First-principles data

Crystal & Symmetry & Case & Theory & Remark & Result \\
\hline
α-nickel(II) molybdate & - & - & PBEsol+DMFT & - & largest lasting moment of a d shell in the paramagnet 1.832 μB; largest instantaneous moment of a d shell 1.887 μB \\
Mg1 Pd2 Ti1 & Cmmm, no. 65 & - & PBEsol+DMFT & - & largest lasting moment of a d shell in the paramagnet 0.375 μB; largest instantaneous moment of a d shell 1.674 μB; mass enhancement of the quasiparticles 1.298 \\
ZrW2MoN2 & P4mm & - & PBEsol+DMFT & - & largest lasting moment of a d shell in the paramagnet 0.087 μB; largest instantaneous moment of a d shell 1.743 μB; mass enhancement of the quasiparticles 1.027 \\
Bi2 Ca1 Rh1 & P4/nmm, no. 129 & - & PBEsol+DMFT & - & largest lasting moment of a d shell in the paramagnet 0.139 μB; largest instantaneous moment of a d shell 1.129 μB; mass enhancement of the quasiparticles 1.125 \\
Ga2 Li1 Rh4 Zn1 & P4/mmm, no. 123 & - & PBEsol+DMFT & - & largest lasting moment of a d shell in the paramagnet 0.060 μB; largest instantaneous moment of a d shell 1.134 μB; mass enhancement of the quasiparticles 1.138 \\
InSb-IV & Cmcm & Ru substituting for In (site 1 of 2), 1 in 12 & PBEsol+DMFT & - & largest lasting moment of a d shell in the paramagnet 0.117 μB; largest instantaneous moment of a d shell 1.442 μB \\
Ba3 Ni1 O9 Ru2 & P$\bar{3}$m1, no. 164 & neutral barium vacancy (site 2 of 2), 30-atom cell & PBEsol+DMFT & not the ground state & largest lasting moment of a d shell in the paramagnet 2.250 μB; largest instantaneous moment of a d shell 2.601 μB \\
Ti2Fe2RhPtAl2 & P-4m2 & Au substituting for Rh, 1 in 4 & PBEsol+DMFT & - & largest lasting moment of a d shell in the paramagnet 0.938 μB; largest instantaneous moment of a d shell 1.831 μB \\
Ni2AuCu & P4mm & Pt substituting for Ni (12-fold site), 1 in 16 & PBEsol+DMFT & - & largest lasting moment of a d shell in the paramagnet 0.373 μB; largest instantaneous moment of a d shell 1.025 μB \\
As1 Ni5 Te2 & - & arsenic-site phosphorus in a sheet, 1 in 4 & PBEsol+DMFT & - & largest lasting moment of a d shell in the paramagnet 0.071 μB; largest instantaneous moment of a d shell 0.993 μB \\
Co3 Ta1 & P6$_3$/mmc, no. 194 & (0001) surface, 8.2 Å film & PBEsol+DMFT & - & largest lasting moment of a d shell in the paramagnet 0.523 μB; largest instantaneous moment of a d shell 1.511 μB; mass enhancement of the quasiparticles 1.702 \\
Heusler MnCo$_2$Si & Fm$\bar{3}$m, no. 225 & silicon-site niobium, 1 in 8 & PBEsol+DMFT & - & largest lasting moment of a d shell in the paramagnet 3.387 μB; largest instantaneous moment of a d shell 3.568 μB \\
La5 Ni1 Te2 & Pbam, no. 55 & (100) surface, 8.1 Å film & PBEsol+DMFT & - & largest lasting moment of a d shell in the paramagnet 0.082 μB; largest instantaneous moment of a d shell 1.057 μB; mass enhancement of the quasiparticles 1.031 \\
Co6 Ge1 Mn5 & Immm, no. 71 & - & PBEsol+DMFT & - & largest lasting moment of a d shell in the paramagnet 3.344 μB; largest instantaneous moment of a d shell 3.546 μB \\
Co3 Ni2 Ru2 & Cm, no. 8 & (010) surface, 5.3 Å film & PBEsol+DMFT & - & largest lasting moment of a d shell in the paramagnet 1.102 μB; largest instantaneous moment of a d shell 1.714 μB; mass enhancement of the quasiparticles 2.268 \\
Mo1 N4 W3 & Pmn2$_1$, no. 31 & (010) surface, 11.4 Å film & PBEsol+DMFT & - & largest lasting moment of a d shell in the paramagnet 0.142 μB; largest instantaneous moment of a d shell 1.726 μB; mass enhancement of the quasiparticles 1.053 \\
Cr4 In1 Ni1 Se8 & F$\bar{4}$3m, no. 216 & - & PBEsol+DMFT & - & largest lasting moment of a d shell in the paramagnet 3.166 μB; largest instantaneous moment of a d shell 3.395 μB \\
Ni5As2 & Ibam & (010) surface, 11.2 Å film & PBEsol+DMFT & - & largest lasting moment of a d shell in the paramagnet 0.260 μB; largest instantaneous moment of a d shell 1.002 μB; mass enhancement of the quasiparticles 1.563 \\
TaW2Mo & F-43m & - & PBEsol+DMFT & - & largest lasting moment of a d shell in the paramagnet 0.066 μB; largest instantaneous moment of a d shell 1.720 μB \\
Ba3NiO4 & R-3c & - & PBEsol+DMFT & - & largest lasting moment of a d shell in the paramagnet 1.876 μB; largest instantaneous moment of a d shell 1.922 μB \\
Au2 Co3 Cu2 N2 Ni1 & Fmmm, no. 69 & - & PBEsol+DMFT & - & largest lasting moment of a d shell in the paramagnet 1.118 μB; largest instantaneous moment of a d shell 1.644 μB; mass enhancement of the quasiparticles 3.827 \\
As2 Co1 Rh1 Sr1 & I$\bar{4}$m2, no. 119 & - & PBEsol+DMFT & - & largest lasting moment of a d shell in the paramagnet 0.359 μB; largest instantaneous moment of a d shell 1.468 μB; mass enhancement of the quasiparticles 1.340 \\
ScRh4In3 & C2/m & - & PBEsol+DMFT & - & largest lasting moment of a d shell in the paramagnet 0.072 μB; largest instantaneous moment of a d shell 1.152 μB; mass enhancement of the quasiparticles 1.109 \\
Ti2W10AlCu3 & Fmm2 & - & PBEsol+DMFT & - & largest lasting moment of a d shell in the paramagnet 0.172 μB; largest instantaneous moment of a d shell 1.600 μB; mass enhancement of the quasiparticles 1.037 \\
Nb2 O6 Ta1 & P4$_2$/mnm, no. 136 & (001) surface, 8.7 Å film & PBEsol+DMFT & - & largest lasting moment of a d shell in the paramagnet 0.295 μB; largest instantaneous moment of a d shell 1.458 μB; mass enhancement of the quasiparticles 1.301 \\
Mo2 Re1 Te8 V1 & Imm2, no. 44 & - & PBEsol+DMFT & - & largest lasting moment of a d shell in the paramagnet 0.072 μB; largest instantaneous moment of a d shell 1.912 μB \\
TiFeCo4 & F-43m & Au substituting for Co, 1 in 16 & PBEsol+DMFT & - & largest lasting moment of a d shell in the paramagnet 2.541 μB; largest instantaneous moment of a d shell 2.755 μB \\
L21 NbCo$_2$Al & - & aluminum-site mercury, 1 in 8 & PBEsol+DMFT & - & largest lasting moment of a d shell in the paramagnet 0.554 μB; largest instantaneous moment of a d shell 1.714 μB \\
Mn1 Sb2 Sc3 Zr3 & P$\bar{6}$2m, no. 189 & - & PBEsol+DMFT & - & largest lasting moment of a d shell in the paramagnet 1.125 μB; largest instantaneous moment of a d shell 2.319 μB; mass enhancement of the quasiparticles 1.262 \\
BaMnFeAs2 & I-4m2 & (100) surface, 5.9 Å film & PBEsol+DMFT & - & largest lasting moment of a d shell in the paramagnet 3.521 μB; largest instantaneous moment of a d shell 3.669 μB \\
Ru3Co & P63/mmc & - & PBEsol+DMFT & - & largest lasting moment of a d shell in the paramagnet 0.189 μB; largest instantaneous moment of a d shell 1.572 μB; mass enhancement of the quasiparticles 1.280 \\
Co1 Rh2 W1 & - & (100)-oriented film, about 8 Å thick ({0001} on the underlying hexagonal axes), with Ir for the outermost Co & PBEsol+DMFT & - & largest lasting moment of a d shell in the paramagnet 0.513 μB; largest instantaneous moment of a d shell 1.534 μB; mass enhancement of the quasiparticles 1.335 \\